When the (11$\bar{2}$0) surface plane of Cd$_2$HgO$_3$ [R$\bar{3}$m] (5.1-Å-thick slab) is calculated with DFT-r2SCAN, the conduction band minimum below the vacuum level is 4.45 eV.
We ran DFT (LDA) on the (100) surface plane of Ga$_5$P$_3$As$_2$ [Imm2] (7.8-Å-thick slab) and found that its conduction band minimum below the vacuum level is 4.18 eV.
We ran DFT (LDA) on the (10$\bar{1}$0) surface plane of MgCd$_2$Se$_3$ [P$\bar{3}$m1] (3.4-Å-thick slab) and found that its conduction band minimum below the vacuum level is 4.86 eV.
We ran DFT-PBEsol on the (110) surface plane of KPbF$_2$Br [Cmcm] (10.8-Å-thick slab) and found that its conduction band minimum below the vacuum level is 1.41 eV.